At the RPBE + a Boltzmann size-effect model level, Pd3Be [No. 63] (orientation-averaged, single crystal, diffuse surface scattering (p = 0)) (remark: not checked against measurements; its bulk resistivity comes from a calculation that missed its lab check) shows a line resistivity at 295 K (5 nm CD, aspect ratio 1) of 32.1 μΩ-cm, a line resistivity at 295 K (10 nm CD, aspect ratio 1) of 19.3 μΩ-cm, a line resistivity at 295 K (20 nm CD, aspect ratio 1) of 12.8 μΩ-cm and a line resistivity at 295 K (50 nm CD, aspect ratio 1) of 8.84 μΩ-cm.
According to binary-encounter-Bethe (BEB) theory on Hartree-Fock orbitals with an ωB97M-V threshold, gaseous CrO2(OiPr)2 (name: diisopropoxodioxochromium) (remark: not checked against measurements; its ionization threshold is unsure) has a total electron-impact ionization cross section at the peak of 22.5 Å² and an electron energy E_max at peak ionization cross section of 89 eV.